Computed values

Compound, Space group, Case, Theory, Remark, Result
Ca2Rh3P, R-3m, "Ni substituting for Rh, 1 in 12", HSE06 hybrid DFT, -, "near-Fermi-level density of states (DOS, window half-width ≈ 0.4 eV) 0.350 states/eV per atom"
NiCuSn₂, No. 164, -, BEEF-vdW, -, "near-Fermi-level density of states (DOS, window half-width ≈ 0.4 eV) 0.407 states/eV per atom"
MnIr₃, No. 187, "point defect Cu_Mn, sublattice concentration 1/9", DFT (PBEsol), -, "near-Fermi-level density of states (DOS, window half-width ≈ 0.4 eV) 1.003 states/eV per atom"
Sr2Al3Sn, R-3m, "Ca substituting for Sr, 1 in 8", optB88-vdW, -, "near-Fermi-level density of states (DOS, window half-width ≈ 0.4 eV) 0.422 states/eV per atom"
Hf₃Si₂, No. 127, "point defect Nb_Hf (6-fold site), 8.33% Nb-doped", MS0, -, "near-Fermi-level density of states (DOS, window half-width ≈ 0.4 eV) 0.604 states/eV per atom"
Hf₃S₄Te₂, No. 164, -, TASK, -, "near-Fermi-level density of states (DOS, window half-width ≈ 0.4 eV) 0.126 states/eV per atom"
Ca₂Cu₃ZnGa₄, No. 115, -, BEEF-vdW, -, "near-Fermi-level density of states (DOS, window half-width ≈ 0.4 eV) 0.407 states/eV per atom"
ZrTe, P-6m2, "Na substituting for Zr, 6.25% Na", r2SCAN+D3(BJ), -, "near-Fermi-level density of states (DOS, window half-width ≈ 0.4 eV) 0.402 states/eV per atom"
CsCl-type ruthenium aluminide, -, "point defect In_Ru, sublattice concentration 1/16", optB88-vdW, -, "near-Fermi-level density of states (DOS, window half-width ≈ 0.4 eV) 0.650 states/eV per atom"
Cs2NbI6, Fm-3m, -, WC, -, "near-Fermi-level density of states (DOS, window half-width ≈ 0.4 eV) 0.738 states/eV per atom"
VSnS₂Se₂, No. 164, "point defect Sb_Sn, sublattice concentration 1/4", r2SCAN+D3(BJ), -, "near-Fermi-level density of states (DOS, window half-width ≈ 0.4 eV) 0.398 states/eV per atom; spin polarization near E_F 66.07 %; total spin moment per cell 4.427 μ_B; max. atomic spin moment m_s 1.411 μ_B"
Ca₂RhPt₃, No. 166, -, DFT-LDA, -, "near-Fermi-level density of states (DOS, window half-width ≈ 0.4 eV) 0.537 states/eV per atom"
Mg₂LaNi₉, No. 166, -, HSE06 hybrid DFT, -, "near-Fermi-level density of states (DOS, window half-width ≈ 0.4 eV) 0.274 states/eV per atom; spin polarization near E_F -10.05 %; max. atomic spin moment m_s 0.696 μ_B"
Ni₃CuAl₆, No. 156, -, r2SCAN meta-GGA, -, "near-Fermi-level density of states (DOS, window half-width ≈ 0.4 eV) 0.215 states/eV per atom"
SrCu2O3, Cmmm, -, HSE06 hybrid DFT, -, "near-Fermi-level density of states (DOS, window half-width ≈ 0.4 eV) 0.232 states/eV per atom"
PdTl₂F₅, No. 123, "neutral point defect Fᵢ, 32-site supercell", SCAN+rVV10, "doubtful: the k-mesh, or the interpolation on it, may be too coarse", "near-Fermi-level density of states (DOS, window half-width ≈ 0.4 eV) 0.075 states/eV per atom"
PtIn₅, No. 12, "point defect Tl_In (site 3 of 4), sublattice concentration 1/20", MS-B86bl, doubtful, "near-Fermi-level density of states (DOS, window half-width ≈ 0.4 eV) 0.245 states/eV per atom"
Ca₃MgIn₁₂, No. 123, "neutral point defect Mg_Ca (site 1 of 2), 32-site supercell", optPBE-vdW, -, "near-Fermi-level density of states (DOS, window half-width ≈ 0.4 eV) 0.492 states/eV per atom"
Zr5RuSb3, P63/mcm, "neutral Ru vacancy, 36-atom cell", r2SCAN meta-GGA, -, "near-Fermi-level density of states (DOS, window half-width ≈ 0.4 eV) 0.668 states/eV per atom"
Hf₄Zr₁₀Ta₂ON₁₅, No. 1, -, HSE06 hybrid DFT, -, "near-Fermi-level density of states (DOS, window half-width ≈ 0.4 eV) 0.221 states/eV per atom"
CaCoGa₄, No. 51, -, DFT (PBEsol), -, "near-Fermi-level density of states (DOS, window half-width ≈ 0.4 eV) 0.324 states/eV per atom; polycrystalline shear modulus in the Voigt-Reuss-Hill approximation 50.46 GPa; isotropic Young's modulus in the Voigt–Reuss–Hill (VRH) scheme 125.4 GPa; Voigt-Reuss-Hill Poisson ratio ν_VRH 0.242; speed of sound (longitudinal, polycrystalline) 4.862 km/s; polycrystalline transverse sound velocity 2.836 km/s"
SrHf₃N₄, No. 194, "point defect O_N (6-fold site), sublattice concentration 1/24", DFT (PBEsol), -, "near-Fermi-level density of states (DOS, window half-width ≈ 0.4 eV) 0.225 states/eV per atom"
V₃Al₂C, No. 213, -, vdW-DF, -, "near-Fermi-level density of states (DOS, window half-width ≈ 0.4 eV) 0.538 states/eV per atom"
Hf₃Pt₂NiAl₃, No. 189, -, DFT (PBEsol), -, "near-Fermi-level density of states (DOS, window half-width ≈ 0.4 eV) 0.371 states/eV per atom; polycrystalline shear modulus in the Voigt-Reuss-Hill approximation 82.85 GPa; isotropic Young's modulus in the Voigt–Reuss–Hill (VRH) scheme 213.7 GPa; elastic modulus C11 275.8 GPa; elastic modulus C12 102.0 GPa; elastic modulus C13 137.8 GPa"